Computed values

According to SOGGA, the neutral Sn self-interstitial in triclinic SnSi8C (P1) (30-site supercell, all Δμ = 0 relative to the elemental phases) (remark: doubtful: it includes the strain energy of another functional's geometry) has a ΔE_f of 1.53 eV.
At the DFT-HSE06 level, neutral In on the Ta site (site 2 of 2) in monoclinic Ta3In2Se6 (tantalum indium selenide) (C2) (33-site supercell, all Δμ = 0 relative to the elemental phases) (remark: doubtful: it includes the strain energy of another functional's geometry) shows a ΔE_f of 3.06 eV.
At the vdW-DF3-opt1 level, a neutral vacancy on the Br sublattice (site 1 of 2) in triclinic InTaOBr4 (P1) (28-site supercell, all Δμ = 0 relative to the elemental phases) (remark: doubtful: it includes the strain energy of another functional's geometry) shows a ΔE_f of 2.65 eV.
At the r2SCAN+SOC level, neutral Pt on the Nb site (site 2 of 6) in orthorhombic Nb14RuPt intermetallic (Cmmm) (32-site supercell, all Δμ = 0 relative to the elemental phases) shows a ΔE_f of -1.66 eV.
At the optB88-vdW level, a neutral vacancy on the Sr sublattice in rhombohedral Sr2Pd3Ge (strontium palladium germanide) (R-3m) (24-site supercell, all Δμ = 0 relative to the elemental phases) (remark: doubtful: it includes the strain energy of another functional's geometry) shows a ΔE_f of 1.00 eV.
According to SevenNet-l3i5 (machine-learned potential), neutral Cu on the Mg site (site 2 of 3) in orthorhombic Mg3PdCu intermetallic (Cmcm) (30-site supercell, all Δμ = 0 relative to the elemental phases) has a ΔE_f of 0.58 eV.
According to r2SCAN+rVV10, the neutral Cu self-interstitial in FeB-type YCu (Cu-rich environment, 32 atoms per supercell) has a ΔE_f of 1.07 eV.
According to DFT-r2SCAN, a neutral vacancy on the In sublattice in hexagonal Zr4InSiC2 (P-6m2) (32-site supercell, all Δμ = 0 relative to the elemental phases) has a ΔE_f of 2.82 eV.
At the DFT-HSE06 level, a neutral Pt-on-In antisite in V6PtIn (Pm-3) (32-atom cell, from the pure elements) (remark: doubtful: it includes the strain energy of another functional's geometry) shows a ΔE_f of -2.41 eV.
At the DFT-PBEsol level, a neutral vacancy on the P sublattice (site 1 of 4) in monoclinic InGa3P3As (Cm) (32-site supercell, all Δμ = 0 relative to the elemental phases) shows a ΔE_f of 3.53 eV.
According to DFT-HSE06, neutral Al on the As site (site 2 of 5) in orthorhombic GaAl5PAs5 (Pmm2) (24-site supercell, all Δμ = 0 relative to the elemental phases) (remark: doubtful: it includes the strain energy of another functional's geometry) has a ΔE_f of 3.60 eV.
At the DFT (LDA) level, neutral S on the Se site in rhombohedral In2Ga2S3Se3 (R3) (40-site supercell, all Δμ = 0 relative to the elemental phases) (remark: doubtful: it includes the strain energy of another functional's geometry) shows a ΔE_f of -0.33 eV.
At the PET-OMat-S (machine-learned potential) level, neutral Ge on the S site in tetragonal Ni5GeS2 (I4/mmm) (32-site supercell, all Δμ = 0 relative to the elemental phases) (remark: doubtful: it includes the strain energy of another functional's geometry) shows a ΔE_f of 1.10 eV.
According to PET-OMAD-S+D3(BJ) (machine-learned potential), neutral Al on the P site in tetragonal InAlPAs (P-4m2) (32-site supercell, all Δμ = 0 relative to the elemental phases) has a ΔE_f of 3.25 eV.
At the BEEF-vdW level, the neutral Sc self-interstitial in monoclinic LaY2ScP4 (lanthanum yttrium scandium phosphide) (P2/m) (32-site supercell, all Δμ = 0 relative to the elemental phases) (remark: doubtful: it includes the strain energy of another functional's geometry) shows a ΔE_f of 1.73 eV.
According to r2SCAN+SOC, neutral In on the Au site in trigonal AuAg2In intermetallic (P-3m1) (36-site supercell, all Δμ = 0 relative to the elemental phases) (remark: doubtful) has a ΔE_f of -0.16 eV.
According to MACE-MPA-0 (machine-learned potential), a neutral interstitial Cu atom in trigonal InGa5Al2N8 (indium gallium aluminum nitride) (P3m1) (48-site supercell, all Δμ = 0 relative to the elemental phases) has a ΔE_f of 3.57 eV.
At the WC level, neutral Y on the Sc site (site 5 of 6) in orthorhombic YSc6GaN8 (yttrium scandium gallium nitride) (Pmm2) (32-site supercell, all Δμ = 0 relative to the elemental phases) (remark: doubtful: it includes the strain energy of another functional's geometry) shows a ΔE_f of 1.08 eV.
According to SevenNet-0 (machine-learned potential), neutral Co on the Ni site (site 1 of 2) in orthorhombic Co5Ni2Ga intermetallic (Amm2) (32-site supercell, all Δμ = 0 relative to the elemental phases) has a ΔE_f of -0.05 eV.
According to DFT-PBEsol, a neutral Pt vacancy in PtPdNi2 (Cm) (36-atom cell, from the pure elements) (remark: doubtful: it relaxed to a cell whose proportions differ from the given one's by over 8%) has a ΔE_f of 1.63 eV.
According to mBEEF, a neutral interstitial Cu atom in triclinic In4PAs2Sb (P1) (32-site supercell, all Δμ = 0 relative to the elemental phases) (remark: doubtful: it includes the strain energy of another functional's geometry) has a ΔE_f of 1.49 eV.
At the DFT-HSE06 level, a neutral Si vacancy (site 1 of 2) in Ge2Si (P21) (24-atom cell, Si-rich) (remark: doubtful: it includes the strain energy of another functional's geometry) shows a ΔE_f of 2.63 eV.
According to r2SCAN+rVV10, a neutral vacancy on the Mg sublattice in orthorhombic MgCd2ZnTe4 (magnesium cadmium zinc telluride) (Pmm2) (32-site supercell, all Δμ = 0 relative to the elemental phases) has a ΔE_f of 3.94 eV.
At the SevenNet-0 (machine-learned potential) level, a neutral Cd vacancy in Pd5CdP (P4/mmm) (28-atom cell, from the pure elements) shows a ΔE_f of 2.23 eV.